{"compound": "CaGa2O4", "space_group": "P21", "method": "DD-r²SCANH", "computed band gap E_g [eV]": 6.38}
{"compound": "Ta3ZrW2", "space_group": "P4/mmm", "method": "EAM (force field)", "lowest zone-centre optic mode frequency (negative when imaginary) [1/cm]": 78.40}